Relaxed structures from a DFT study of interstitial V at the Lomer edge dislocation in Si (Fd-3m)

They can include metastable forms and reference structures, such as a clean host or a free molecule. Learned potentials proposed many of the starting structures, and made any amorphous part.

The defect in the dipole's cell (Si560V, charge +2, net moment 3 μB), relaxed in r2SCAN:
561
Lattice="19.118 -19.3038 -1.9265 19.1181 19.3038 1.9234 0 0 15.3992" pbc="T T T"
Si 19.304 -17.116 -0.07
Si 17.539 -15.654 -0.094
Si 33.275 -4.85 -0.075
Si 21.295 -15.779 -0.028
Si 19.657 -11.685 -0.011
Si 23.484 -11.707 -0.009
Si 12.149 -11.553 -0.001
Si 15.911 -11.649 -0.005
Si 25.462 -10.359 -0.007
Si 10.211 -10.29 -0.001
Si 14.06 -10.272 -0.002
Si 17.796 -10.286 -0.005
Si 21.576 -10.305 -0.006
Si 8.266 -6.464 0.001
Si 12.108 -6.456 0
Si 15.822 -6.29 -0.002
Si 19.53 -6.174 -0.004
Si 23.396 -6.154 -0.006
Si 27.329 -6.06 -0.017
Si 31.22 -6.105 -0.031
Si 10.184 -5.226 0
Si 6.479 -5.012 0.001
Si 13.891 -5.007 0
Si 17.577 -4.799 -0.003
Si 21.397 -4.792 -0.004
Si 25.287 -4.737 -0.009
Si 29.281 -4.617 -0.03
Si 8.995 -1.236 -0.003
Si 11.377 -1.235 -0.001
Si 5.402 -0.757 -0.003
Si 14.981 -0.757 -0.003
Si 1.52 -0.671 -0.01
Si 18.86 -0.701 -0.002
Si 22.739 -0.662 -0.003
Si 35.883 -0.666 0.001
Si 31.965 -0.566 0.018
Si 26.686 -0.544 -0.005
Si 33.319 -3.514 1.843
Si 18.779 -18.259 1.923
Si 17.648 -14.408 1.922
Si 21.434 -14.439 1.922
Si 23.429 -13.098 1.922
Si 15.861 -12.957 1.923
Si 19.582 -13.036 1.922
Si 10.202 -9.007 1.924
Si 14.053 -8.989 1.923
Si 17.788 -8.956 1.923
Si 29.297 -8.954 1.918
Si 21.562 -8.924 1.921
Si 25.449 -8.931 1.92
Si 8.265 -7.743 1.924
Si 12.125 -7.731 1.923
Si 15.895 -7.601 1.923
Si 19.633 -7.538 1.922
Si 23.479 -7.55 1.921
Si 27.372 -7.494 1.917
Si 10.169 -3.98 1.924
Si 6.55 -3.708 1.926
Si 13.792 -3.706 1.925
Si 17.386 -3.446 1.922
Si 21.216 -3.425 1.922
Si 25.156 -3.346 1.919
Si 29.246 -3.181 1.894
Si 8.478 -2.462 1.922
Si 11.862 -2.467 1.927
Si 4.946 -2.079 1.924
Si 15.396 -2.089 1.923
Si 35.287 -2.079 1.857
Si 19.2 -2.044 1.922
Si 23.061 -2.017 1.921
Si 31.459 -2.032 1.855
Si 27.05 -1.909 1.914
Si 7.947 1.901 1.923
Si 12.46 1.896 1.923
Si 16.469 2.023 1.923
Si 3.962 2.056 1.908
Si 20.34 2.056 1.924
Si 24.151 2.097 1.925
Si 34.799 2.206 1.859
Si 27.708 2.448 1.95
Si 31.107 2.42 1.936
Si 10.206 3.107 1.925
Si 14.36 3.338 1.924
Si 6.069 3.361 1.923
Si 18.316 3.433 1.924
Si 22.156 3.458 1.924
Si 25.77 3.7 1.936
Si 29.41 3.953 1.941
Si 8.26 7.477 1.92
Si 12.134 7.467 1.922
Si 16.048 7.557 1.923
Si 19.896 7.558 1.925
Si 23.628 7.626 1.926
Si 27.402 7.744 1.926
Si 10.195 8.908 1.918
Si 14.062 8.913 1.92
Si 17.965 8.944 1.923
Si 21.731 8.989 1.927
Si 25.473 9.01 1.925
Si 23.661 13.018 1.934
Si 16.077 13.085 1.906
Si 19.956 13.128 1.938
Si 18.052 14.484 1.88
Si 21.898 14.52 1.934
Si 33.032 3.672 1.971
Si 12.149 -11.554 3.847
Si 25.462 -10.358 3.849
Si 10.211 -10.291 3.848
Si 14.06 -10.273 3.847
Si 21.576 -10.305 3.849
Si 8.266 -6.466 3.848
Si 12.107 -6.456 3.848
Si 15.822 -6.29 3.848
Si 19.53 -6.175 3.848
Si 23.395 -6.155 3.847
Si 27.33 -6.056 3.847
Si 31.22 -6.094 3.846
Si 10.182 -5.226 3.848
Si 6.48 -5.014 3.848
Si 13.89 -5.008 3.848
Si 17.576 -4.799 3.847
Si 21.396 -4.793 3.847
Si 33.263 -4.81 3.846
Si 25.285 -4.737 3.847
Si 29.281 -4.608 3.847
Si 8.978 -1.233 3.848
Si 11.366 -1.229 3.849
Si 34.484 -0.977 3.846
Si 31.968 -0.891 3.846
Si 14.98 -0.756 3.847
Si 5.361 -0.748 3.85
Si 18.863 -0.701 3.847
Si 22.751 -0.664 3.847
Si 1.391 -0.591 3.849
Si 26.715 -0.555 3.846
Si 12.843 0.547 3.848
Si 7.524 0.561 3.849
Si 3.579 0.735 3.849
Si 16.796 0.671 3.847
Si 20.682 0.712 3.847
Si 24.572 0.76 3.847
Si 30.707 1.123 3.846
Si 35.445 1.103 3.846
Si 28.259 1.171 3.845
Si 10.203 4.567 3.848
Si 14.232 4.734 3.848
Si 6.184 4.756 3.848
Si 18.133 4.803 3.848
Si 21.957 4.813 3.848
Si 25.643 5.018 3.847
Si 33.068 5.037 3.846
Si 29.358 5.226 3.846
Si 8.246 6.036 3.848
Si 12.167 6.024 3.848
Si 16.126 6.157 3.848
Si 19.998 6.189 3.848
Si 23.708 6.307 3.847
Si 27.429 6.461 3.847
Si 31.268 6.474 3.846
Si 14.046 10.343 3.847
Si 17.955 10.334 3.85
Si 25.461 10.298 3.848
Si 16.027 11.705 3.844
Si 23.611 11.688 3.848
Si 12.11 11.78 3.839
Si 18.158 15.87 3.814
Si 20.216 17.301 3.842
Si 19.305 -17.114 3.916
Si 21.296 -15.778 3.872
Si 17.539 -15.653 3.939
Si 19.657 -11.685 3.855
Si 23.484 -11.706 3.851
Si 15.911 -11.649 3.851
Si 17.797 -10.286 3.85
Si 21.721 10.331 3.853
Si 19.861 11.749 3.853
Si 22.053 15.882 3.875
Si 27.708 2.447 5.742
Si 33.031 3.672 5.721
Si 18.842 -18.552 5.76
Si 21.436 -14.434 5.802
Si 23.43 -13.097 5.784
Si 15.839 -12.955 5.779
Si 19.599 -13.013 5.805
Si 10.2 -9.008 5.771
Si 14.052 -8.989 5.772
Si 17.787 -8.955 5.776
Si 29.297 -8.954 5.775
Si 21.561 -8.924 5.776
Si 25.449 -8.93 5.775
Si 8.264 -7.743 5.772
Si 12.124 -7.732 5.771
Si 15.893 -7.601 5.773
Si 19.632 -7.537 5.774
Si 23.479 -7.549 5.774
Si 27.372 -7.494 5.777
Si 10.168 -3.98 5.772
Si 6.551 -3.71 5.772
Si 13.791 -3.706 5.771
Si 33.32 -3.514 5.85
Si 17.386 -3.445 5.772
Si 21.216 -3.424 5.772
Si 25.158 -3.344 5.773
Si 29.247 -3.18 5.798
Si 8.478 -2.462 5.773
Si 11.862 -2.467 5.771
Si 4.947 -2.081 5.774
Si 15.396 -2.088 5.772
Si 35.287 -2.08 5.836
Si 19.2 -2.044 5.772
Si 23.062 -2.016 5.773
Si 31.46 -2.031 5.838
Si 27.051 -1.907 5.779
Si 7.948 1.902 5.774
Si 12.46 1.896 5.773
Si 16.469 2.023 5.772
Si 3.963 2.057 5.789
Si 20.339 2.055 5.771
Si 24.151 2.096 5.769
Si 34.798 2.206 5.833
Si 31.108 2.419 5.757
Si 10.207 3.109 5.772
Si 14.359 3.339 5.773
Si 6.07 3.362 5.774
Si 18.316 3.434 5.772
Si 22.155 3.457 5.771
Si 25.771 3.699 5.756
Si 29.41 3.951 5.751
Si 8.26 7.478 5.774
Si 12.133 7.467 5.773
Si 16.046 7.557 5.773
Si 19.895 7.556 5.772
Si 23.629 7.624 5.77
Si 27.402 7.743 5.768
Si 10.195 8.909 5.774
Si 14.06 8.912 5.773
Si 17.964 8.942 5.773
Si 21.732 8.985 5.772
Si 25.473 9.009 5.77
Si 23.671 13.004 5.772
Si 16.057 13.107 5.773
Si 19.954 13.134 5.773
Si 18.044 14.495 5.773
Si 21.907 14.496 5.773
V 18.12 17.495 5.774
Si 17.66 -14.354 5.851
Si 19.199 -17.222 7.7
Si 17.406 -15.8 7.701
Si 21.225 -15.842 7.697
Si 19.661 -11.672 7.724
Si 23.484 -11.704 7.708
Si 12.15 -11.569 7.684
Si 15.895 -11.646 7.703
Si 25.463 -10.358 7.704
Si 10.214 -10.3 7.689
Si 14.049 -10.269 7.699
Si 17.789 -10.288 7.701
Si 21.58 -10.297 7.71
Si 8.267 -6.469 7.698
Si 12.106 -6.456 7.695
Si 15.82 -6.288 7.696
Si 19.53 -6.171 7.697
Si 23.399 -6.148 7.697
Si 27.331 -6.058 7.709
Si 31.221 -6.104 7.724
Si 10.182 -5.226 7.696
Si 6.48 -5.015 7.697
Si 13.889 -5.006 7.696
Si 17.575 -4.798 7.697
Si 21.397 -4.79 7.698
Si 25.29 -4.734 7.7
Si 29.282 -4.615 7.722
Si 8.995 -1.236 7.698
Si 11.378 -1.234 7.698
Si 5.402 -0.756 7.7
Si 14.98 -0.756 7.697
Si 1.521 -0.67 7.708
Si 18.86 -0.701 7.697
Si 22.74 -0.662 7.697
Si 35.883 -0.666 7.689
Si 31.965 -0.566 7.675
Si 26.686 -0.545 7.699
Si 12.845 0.547 7.698
Si 7.541 0.553 7.697
Si 3.605 0.687 7.699
Si 16.794 0.671 7.697
Si 20.675 0.714 7.697
Si 24.553 0.766 7.698
Si 34.121 0.798 7.671
Si 28.153 1.24 7.693
Si 30.534 1.238 7.697
Si 10.202 4.566 7.699
Si 14.231 4.733 7.698
Si 6.182 4.754 7.704
Si 18.132 4.803 7.697
Si 21.956 4.813 7.695
Si 25.648 5.009 7.682
Si 33.073 4.993 7.664
Si 29.359 5.212 7.677
Si 8.245 6.034 7.7
Si 12.166 6.023 7.698
Si 16.126 6.157 7.698
Si 19.998 6.189 7.696
Si 23.712 6.302 7.689
Si 31.279 6.449 7.678
Si 27.433 6.455 7.685
Si 14.046 10.343 7.699
Si 17.955 10.334 7.696
Si 21.721 10.33 7.691
Si 25.461 10.297 7.695
Si 16.027 11.705 7.702
Si 19.861 11.748 7.692
Si 23.612 11.687 7.695
Si 12.111 11.78 7.707
Si 18.16 15.87 7.732
Si 22.054 15.88 7.671
Si 20.217 17.301 7.704
Si 33.276 -4.85 7.768
Si 18.843 -18.575 9.622
Si 21.401 -14.473 9.621
Si 17.593 -14.449 9.622
Si 19.548 -13.071 9.622
Si 23.405 -13.12 9.621
Si 15.833 -12.966 9.623
Si 10.206 -9.023 9.621
Si 14.044 -8.984 9.622
Si 17.781 -8.952 9.622
Si 29.299 -8.957 9.632
Si 21.571 -8.905 9.622
Si 25.452 -8.926 9.626
Si 8.271 -7.752 9.621
Si 12.118 -7.729 9.621
Si 15.888 -7.598 9.622
Si 19.63 -7.535 9.622
Si 23.487 -7.538 9.623
Si 27.376 -7.494 9.631
Si 10.189 -3.984 9.623
Si 6.579 -3.716 9.623
Si 13.802 -3.707 9.622
Si 17.391 -3.444 9.622
Si 21.222 -3.422 9.622
Si 33.446 -3.366 9.626
Si 25.171 -3.335 9.622
Si 29.31 -3.12 9.622
Si 8.5 -2.469 9.623
Si 11.876 -2.468 9.622
Si 4.983 -2.091 9.624
Si 15.402 -2.087 9.622
Si 19.204 -2.042 9.622
Si 23.067 -2.012 9.623
Si 35.549 -2.025 9.622
Si 27.068 -1.893 9.623
Si 31.572 -1.901 9.618
Si 7.939 1.9 9.623
Si 12.456 1.895 9.623
Si 3.939 2.038 9.626
Si 16.463 2.023 9.622
Si 20.327 2.056 9.622
Si 24.127 2.101 9.621
Si 34.541 2.121 9.616
Si 27.647 2.478 9.617
Si 31.029 2.474 9.622
Si 10.2 3.106 9.622
Si 14.355 3.337 9.623
Si 6.048 3.351 9.623
Si 18.308 3.435 9.622
Si 22.139 3.46 9.622
Si 25.724 3.724 9.62
Si 32.941 3.735 9.617
Si 29.339 3.989 9.618
Si 8.259 7.477 9.627
Si 12.133 7.467 9.624
Si 16.048 7.557 9.623
Si 19.896 7.557 9.62
Si 23.63 7.621 9.614
Si 27.403 7.736 9.612
Si 10.195 8.908 9.628
Si 14.062 8.912 9.626
Si 17.966 8.944 9.623
Si 21.734 8.986 9.615
Si 25.475 9.005 9.616
Si 23.662 13.015 9.611
Si 16.078 13.085 9.64
Si 19.958 13.127 9.608
Si 21.9 14.518 9.612
Si 18.053 14.484 9.666
Si 19.199 -17.222 11.544
Si 17.406 -15.801 11.543
Si 21.225 -15.842 11.545
Si 19.659 -11.673 11.52
Si 23.481 -11.708 11.536
Si 15.894 -11.646 11.541
Si 25.459 -10.364 11.541
Si 14.047 -10.268 11.545
Si 17.787 -10.288 11.544
Si 21.579 -10.298 11.533
Si 8.276 -6.472 11.546
Si 12.112 -6.458 11.548
Si 15.824 -6.288 11.547
Si 19.533 -6.171 11.546
Si 23.406 -6.145 11.548
Si 31.264 -6.058 11.546
Si 27.352 -6.037 11.547
Si 10.189 -5.228 11.548
Si 6.491 -5.021 11.547
Si 13.893 -5.007 11.547
Si 17.579 -4.797 11.547
Si 21.401 -4.789 11.546
Si 33.328 -4.763 11.546
Si 25.299 -4.728 11.547
Si 29.315 -4.58 11.547
Si 9 -1.237 11.547
Si 11.382 -1.236 11.548
Si 5.408 -0.756 11.548
Si 14.982 -0.757 11.547
Si 1.534 -0.688 11.548
Si 18.859 -0.701 11.547
Si 22.737 -0.66 11.547
Si 35.898 -0.657 11.545
Si 26.681 -0.541 11.547
Si 31.973 -0.547 11.546
Si 12.846 0.548 11.547
Si 7.543 0.551 11.548
Si 3.603 0.68 11.548
Si 16.794 0.672 11.547
Si 20.672 0.715 11.547
Si 24.547 0.769 11.547
Si 34.103 0.782 11.546
Si 28.139 1.248 11.546
Si 30.521 1.244 11.547
Si 10.197 4.564 11.547
Si 6.17 4.746 11.547
Si 14.229 4.732 11.547
Si 18.129 4.803 11.547
Si 21.949 4.816 11.547
Si 25.627 5.027 11.547
Si 33.035 5.035 11.546
Si 29.333 5.236 11.547
Si 8.235 6.027 11.547
Si 12.163 6.019 11.547
Si 16.124 6.156 11.547
Si 19.995 6.191 11.546
Si 23.696 6.316 11.547
Si 27.411 6.473 11.548
Si 31.248 6.479 11.546
Si 21.727 10.327 11.54
Si 25.462 10.295 11.542
Si 19.871 11.747 11.543
Si 23.613 11.691 11.539
Si 22.111 15.858 11.547
Si 20.301 17.263 11.548
Si 12.148 -11.567 11.561
Si 10.212 -10.298 11.556
Si 14.052 10.341 11.553
Si 17.965 10.328 11.551
Si 16.039 11.695 11.565
Si 12.113 11.773 11.568
Si 18.28 15.885 11.563
Si 17.659 -14.354 13.393
Si 21.435 -14.436 13.442
Si 19.598 -13.014 13.439
Si 18.842 -18.552 13.484
Si 23.429 -13.1 13.459
Si 15.839 -12.955 13.465
Si 10.2 -9.006 13.475
Si 14.052 -8.989 13.473
Si 17.787 -8.954 13.469
Si 29.297 -8.958 13.46
Si 21.561 -8.924 13.466
Si 25.448 -8.932 13.464
Si 8.264 -7.741 13.475
Si 12.124 -7.731 13.474
Si 15.893 -7.6 13.472
Si 23.479 -7.55 13.467
Si 19.632 -7.537 13.469
Si 27.372 -7.498 13.46
Si 10.188 -3.983 13.473
Si 6.58 -3.717 13.471
Si 13.802 -3.708 13.473
Si 17.391 -3.444 13.472
Si 21.222 -3.422 13.472
Si 33.445 -3.366 13.467
Si 25.171 -3.334 13.471
Si 29.309 -3.12 13.471
Si 8.499 -2.468 13.472
Si 11.876 -2.468 13.474
Si 4.983 -2.092 13.472
Si 15.402 -2.088 13.472
Si 19.204 -2.043 13.472
Si 23.067 -2.012 13.471
Si 35.549 -2.025 13.469
Si 27.068 -1.893 13.47
Si 31.572 -1.901 13.474
Si 7.939 1.9 13.472
Si 12.456 1.895 13.473
Si 3.938 2.038 13.47
Si 16.464 2.023 13.472
Si 20.327 2.057 13.473
Si 24.127 2.101 13.473
Si 34.541 2.12 13.475
Si 27.646 2.479 13.475
Si 31.029 2.474 13.471
Si 10.2 3.106 13.473
Si 14.355 3.338 13.473
Si 6.048 3.35 13.472
Si 18.308 3.435 13.473
Si 22.138 3.461 13.473
Si 25.723 3.725 13.475
Si 32.941 3.734 13.475
Si 29.339 3.989 13.475
Si 8.254 7.469 13.471
Si 12.133 7.462 13.473
Si 16.05 7.554 13.473
Si 19.901 7.554 13.473
Si 23.628 7.627 13.477
Si 27.398 7.743 13.48
Si 10.189 8.895 13.472
Si 14.062 8.905 13.473
Si 17.972 8.936 13.473
Si 21.731 8.994 13.475
Si 25.47 9.015 13.477
Si 23.68 13 13.471
Si 16.104 13.119 13.473
Si 19.975 13.112 13.472
Si 18.101 14.486 13.472
Si 21.923 14.494 13.472
Si 12.845 0.547 15.398
Si 7.54 0.553 15.398
Si 3.604 0.687 15.397
Si 16.794 0.671 15.397
Si 20.675 0.714 15.397
Si 24.553 0.766 15.396
Si 34.121 0.798 15.42
Si 28.152 1.241 15.399
Si 30.533 1.237 15.396
Si 10.201 4.564 15.397
Si 14.232 4.732 15.398
Si 6.18 4.751 15.392
Si 18.134 4.803 15.399
Si 21.957 4.814 15.4
Si 25.646 5.013 15.41
Si 33.072 4.993 15.427
Si 29.358 5.215 15.415
Si 8.242 6.029 15.397
Si 12.166 6.02 15.398
Si 16.127 6.156 15.399
Si 20 6.19 15.4
Si 23.71 6.307 15.404
Si 27.432 6.459 15.407
Si 31.279 6.45 15.413
Si 14.051 10.341 15.392
Si 17.964 10.329 15.394
Si 21.723 10.332 15.405
Si 25.458 10.304 15.403
Si 16.038 11.695 15.38
Si 23.608 11.697 15.405
Si 12.111 11.773 15.377
Si 19.867 11.75 15.402
Si 18.28 15.885 15.382
Si 22.111 15.858 15.397
Si 20.301 17.263 15.396
